Calculated properties

A cobalt dopant on a platinum site (Co_Pt) (site 2 of 3) in Pt5Fe (C2/m, #12) (1 in 40) was studied in r2SCAN, where its unit-cell parameter a equals 12.01 Å, its b lattice parameter equals 2.757 Å and its c-axis length equals 5.539 Å.
A neutral missing oxygen atom (v_O) (site 1 of 3) in NaKGeO3 (Pna21, #33) (48-atom cell) was studied in PBE0, where its calculated maximum gap around the Fermi energy equals 5.016 eV and its calculated electronic gap between occupied and empty levels equals 5.016 eV.
Within LDA, the (100) surface of Sn2InAu8 (C2/m, #12) (14.7 Å film) is found to have a work function φ of 4.64 eV.
Within LDA, the (010) surface of TiNb2Mo6 (P-1) (13.3 Å film) is found to have a work function φ of 4.33 eV.